DFT results

a-InGaZnO4 (cooling rate 270 K/ps), In atom (bonded to 5 O; 3.66 Å from the defect) at interstitial H (charge -1; as H on metal; nearest metals Zn at 1.7 Å, In at 2.0 Å, Zn at 2.1 Å, Ga at 2.7 Å and Ga at 3.4 Å) by r2SCAN (remark: not checked against measurements; a learned potential made the glass; usually not the lowest form at this charge; without the cell's charged background, about 0.2 eV higher per unit of positive charge; with the core hole its sign may differ) => initial-state contribution to the In 1s binding energy shift from the average over In atoms in the defect-free film 0.08 eV, initial-state In 1s core-level shift (CLS) from the same atom's binding energy in the pristine structure 0.03 eV